DFT results

## Si, Au–In defect pair (AuSi–InSi), charge 0, spin 1, about C3v symmetry, nucleus: Si with 3 Si at 2.34 to 2.36 Å and 1 Au at 2.40 Å, 2.4 Å from the atom with the most spin, mean of 3 alike
HSE06 results
remark: the ground state is unsure
net spin on the atom (in its Voronoi cell): 0.248 electrons
net s spin on the atom (in its PAW sphere): 0.010 electrons
net p spin on the atom (in its PAW sphere): 0.093 electrons
net d spin on the atom (in its PAW sphere): 0.004 electrons